Calculated properties

compound  space group  method  CIE 1976 lightness  a* value  CIELAB b*  chroma in the CIE L*a*b* colour space
TiTaW6  P4/mmm  r²SCAN  79  2  2  3
Sc₄SeS₃  #194  r²SCAN  84  -4  48  48
Nb2Ir2Au  P4/mbm  r²SCAN  78  0.00  0.00  1
fluorite-type YH₂  -  r²SCAN  54  -9  -12  15
Ba₃Ag₉In₂  #71  r²SCAN  84  0.00  0.00  0.00
MgAg₂Zn₆  #71  r²SCAN  87  -1  -3  3
Sn₂SeS  #166  r²SCAN+rVV10  82  0.00  -4  4
Mg₂RhIr  #225  r²SCAN  80  3  9  9
LaPt6B2  P6/mmm  r²SCAN  76  -2  -5  5
tetragonal Nb₅Ge₃  -  r²SCAN  76  2  2  3
Sc₄CO₂N  #139  r²SCAN  56  -1  -2  3
TiV₅C₆  #12  r²SCAN  78  -6  1  6
LaIrPdSi₂  #119  r²SCAN  76  -4  13  13
Zr₂Te₃  #148  r²SCAN+rVV10  66  3  2  4
Nb₄Mo₁₁B₂₀  #71  r²SCAN  84  1  10  10
Mn₂Se₃  #166  r²SCAN+rVV10  67  9  12  15